A Mo dopant on a Nb site (Mo<sub>Nb</sub>) in double perovskite Ba<sub>2</sub>EuNbO<sub>6</sub> in I4/m (1 in 4) was studied in DFT-PBEsol, where its density of electronic states g(E) within roughly 0.4 eV on either side of the Fermi level equals 0.695 states/eV per atom, its spin polarization P close to the Fermi level equals 99.99 %, its total spin magnetic moment of the cell equals 25 μB and its largest on-site spin moment equals 6.129 μB.
Within MS0, cubic YAl in Pm-3m (remark: doubtful) is found to have a density of electronic states g(E) within roughly 0.4 eV on either side of the Fermi level of 0.324 states/eV per atom.
Within MS-PBEl, rhombohedral V<sub>7</sub>Mo in R-3m is found to have a density of electronic states g(E) within roughly 0.4 eV on either side of the Fermi level of 1.467 states/eV per atom.
Within mBEEF, orthorhombic Hf<sub>6</sub>Fe<sub>5</sub>Ni in Immm is found to have a density of electronic states g(E) within roughly 0.4 eV on either side of the Fermi level of 0.562 states/eV per atom.
Within DFT-PBEsol, a Fe dopant on a Ni site (Fe<sub>Ni</sub>) (site 2 of 3) in orthorhombic Sr<sub>2</sub>Ni<sub>4</sub>Ga<sub>3</sub>Sn in C222 (1 in 12) is found to have a density of electronic states g(E) within roughly 0.4 eV on either side of the Fermi level of 0.640 states/eV per atom, a spin polarization P close to the Fermi level of -7.32 % and a largest on-site spin moment of 1.781 μB.
A neutral Pt monovacancy (V<sub>Pt</sub>) (site 4 of 5) in tetragonal NbMoPt<sub>14</sub> in P4/mmm (32-atom cell) was studied in DFT (r2SCAN), where its density of electronic states g(E) within roughly 0.4 eV on either side of the Fermi level equals 0.823 states/eV per atom.
A Fe dopant on an Al site (Fe<sub>Al</sub>) (next to 8 Al, 2 Nb and 2 Ta) in orthorhombic TaNbMoAl<sub>9</sub> in Fmm2 (1 in 27) was studied in DFT-PBEsol, where its density of electronic states g(E) within roughly 0.4 eV on either side of the Fermi level equals 0.292 states/eV per atom, its spin polarization P close to the Fermi level equals -32.38 %, its total spin magnetic moment of the cell equals 2.285 μB and its largest on-site spin moment equals 1.926 μB.
monoclinic NiAgCuAl<sub>4</sub> in Pm was studied in DFT (LDA), where its density of electronic states g(E) within roughly 0.4 eV on either side of the Fermi level equals 0.358 states/eV per atom.
A La dopant on a Sr site (La<sub>Sr</sub>) (site 2 of 2) in trigonal Sr<sub>3</sub>NbAl<sub>2</sub>O<sub>9</sub> in P-3m1 (11.1% La) was studied in DFT (r2SCAN), where its density of electronic states g(E) within roughly 0.4 eV on either side of the Fermi level equals 0.308 states/eV per atom.
cubic Nb<sub>3</sub>W<sub>5</sub> in Im-3m was studied in OFR2, where its density of electronic states g(E) within roughly 0.4 eV on either side of the Fermi level equals 0.537 states/eV per atom.
A N dopant on an O site (N<sub>O</sub>) (next to 2 Al) in brownmillerite Ca<sub>2</sub>MnAlO<sub>5</sub> (1 in 20) was studied in DFT-PBEsol (remark: doubtful: it relaxed to a cell whose proportions differ from the given one's by over 8%), where its density of electronic states g(E) within roughly 0.4 eV on either side of the Fermi level equals 0.097 states/eV per atom, its spin polarization P close to the Fermi level equals 62.79 %, its total spin magnetic moment of the cell equals 14.95 μB and its largest on-site spin moment equals 3.142 μB.
tetragonal TaTiV<sub>2</sub>Si<sub>2</sub> in P4mm was studied in optB86b-vdW, where its density of electronic states g(E) within roughly 0.4 eV on either side of the Fermi level equals 0.509 states/eV per atom.
An I dopant on a Se site (I<sub>Se</sub>) in tetragonal Sc<sub>5</sub>CSe<sub>4</sub> in I4/m (1 in 12) was studied in GAM, where its density of electronic states g(E) within roughly 0.4 eV on either side of the Fermi level equals 0.515 states/eV per atom.
Within DFT-PBEsol, As substituting for Ge in TaNb2Ge2 in P4/mbm (1 in 12) is found to have a density of electronic states g(E) within roughly 0.4 eV on either side of the Fermi level of 0.570 states/eV per atom.
A neutral N interstitial in CaAg3Ga2 in P6/mmm (36-atom cell) was studied in r²SCAN+SOC, where its density of electronic states g(E) within roughly 0.4 eV on either side of the Fermi level equals 0.346 states/eV per atom.
Within DFT-PBEsol, cubic Ba<sub>2</sub>LuWO<sub>6</sub> in Fm-3m is found to have a density of electronic states g(E) within roughly 0.4 eV on either side of the Fermi level of 0.285 states/eV per atom.
A Cu dopant on an Au site (Cu<sub>Au</sub>) (8-fold site) in orthorhombic Y<sub>2</sub>Au<sub>3</sub>Zn<sub>4</sub>Al in C222 (1 in 9) was studied in DFT (r2SCAN), where its density of electronic states g(E) within roughly 0.4 eV on either side of the Fermi level equals 0.441 states/eV per atom.
Pd3Pb2Se2 in R-3m was studied in TM, where its density of electronic states g(E) within roughly 0.4 eV on either side of the Fermi level equals 0.378 states/eV per atom.
Within DFT-PBEsol, a Cl dopant on an O site (Cl<sub>O</sub>) in tetragonal Y<sub>2</sub>BiO<sub>2</sub> in I4/mmm (1 in 10) is found to have a density of electronic states g(E) within roughly 0.4 eV on either side of the Fermi level of 0.120 states/eV per atom.
A Si dopant on a Cr site (Si<sub>Cr</sub>) in cubic TiCr<sub>2</sub> in Fd-3m (1 in 16) was studied in optB86b-vdW, where its density of electronic states g(E) within roughly 0.4 eV on either side of the Fermi level equals 0.859 states/eV per atom.
Within DFT (LDA), tetragonal Zr<sub>2</sub>Pd<sub>9</sub>Zn in P4/mmm is found to have a density of electronic states g(E) within roughly 0.4 eV on either side of the Fermi level of 0.503 states/eV per atom.
Within vdW-DF-C09, a neutral Nb monovacancy (V<sub>Nb</sub>) (site 2 of 2) in trigonal ordered HfTa<sub>0.5</sub>Nb<sub>1.5</sub>C<sub>3</sub> in P-3m1 (48-atom cell) is found to have a density of electronic states g(E) within roughly 0.4 eV on either side of the Fermi level of 0.290 states/eV per atom.
Within DFT-PBEsol, a neutral Mg monovacancy (V<sub>Mg</sub>) in tetragonal BaMgAg in I4/mmm (30-atom cell) is found to have a density of electronic states g(E) within roughly 0.4 eV on either side of the Fermi level of 0.761 states/eV per atom.
A Sn dopant on a Ru site (Sn<sub>Ru</sub>) in cubic Ru<sub>4</sub>Cu<sub>3</sub>O<sub>12</sub> in Im-3 (25% Sn) was studied in hybrid DFT (HSE06), where its density of electronic states g(E) within roughly 0.4 eV on either side of the Fermi level equals 0.168 states/eV per atom.